DFT results

clean tungsten (110) surface, (tert-butylimido)tris(dimethylamido)tantalum adsorbed on a full inhibitor layer of aniline (bound by aniline → C6H6N* + ½ H2; 2.7 per nm²), 1.48 nm² of surface per supercell
functional: transition-state theory on r²SCAN+rVV10
remark: not checked against measurements; with estimated vibrations
activation energy for molecular desorption from the Arrhenius equation at 250 °C: 0.91 eV
log10 A (s⁻¹), molecular desorption, 250 °C: 19.8
log10(k_des/s⁻¹) for molecular desorption at 150 °C: 8.9
log10(k_des/s⁻¹) for molecular desorption at 250 °C: 11.0
log10(k_des/s⁻¹) for molecular desorption at 350 °C: 12.4

clean ruthenium (0001) surface, reaction CCTBA → C12H9Co2O6* + H* (by C-H scission; CCTBA = dicobalt hexacarbonyl tert-butylacetylene) at a full inhibitor layer of aniline (bound by aniline → C6H6N* + ½ H2; 1.9 per nm²), less one molecule per cell,, surface cell area 1.57 nm², p = 10 Pa
functional: transition-state theory on rev-vdW-DF2//r²SCAN+rVV10
remark: not checked against measurements; with estimated vibrations
log₁₀ of the net reaction rate per surface site (s⁻¹) at 150 °C, side reactions ignored: 4.1
log₁₀ of the net reaction rate per surface site (s⁻¹) at 250 °C, side reactions ignored: 4.1
log₁₀ of the net reaction rate per surface site (s⁻¹) at 350 °C, side reactions ignored: 4.0

clean copper (110) surface, reaction MoO2Cl2 → MoO2Cl* + Cl* at a full inhibitor layer of aniline (bound by aniline → C6H6N* + ½ H2; 3.7 per nm²), surface cell area 1.08 nm², p = 10 Pa
functional: transition-state theory on optB88-vdW//r²SCAN+rVV10
remark: not checked against measurements; an inhibitor lifts off the surface, over an unknown barrier; from a constrained structure, not a true saddle; includes a rearrangement of the surface; the inhibitors move aside, over an unknown barrier; the top may be a constrained point on the way into the layer; with estimated vibrations
log₁₀ of the net reaction rate per surface site (s⁻¹) at 250 °C, side reactions ignored: -10.2
log₁₀ of the net reaction rate per surface site (s⁻¹) at 400 °C, side reactions ignored: -8.0
log₁₀ of the net reaction rate per surface site (s⁻¹) at 550 °C, side reactions ignored: -6.6

SiO₂(101) (α-cristobalite, NH₂ coverage 4.9 nm⁻²), reaction Mo(CO)6 → Mo(CO)5* + CO, 1.63 nm² of surface per supercell
functional: rev-vdW-DF2//r²SCAN+rVV10
remark: not checked against measurements; the slab has a lower form; the surface is metastable, as it has a lower form
ΔE_r for forming the adsorbed products from the non-interacting reactants: 0.08 eV
reaction energy from the separated reactants to the separated products: 0.12 eV
energy of desorption of the volatile product: 0.04 eV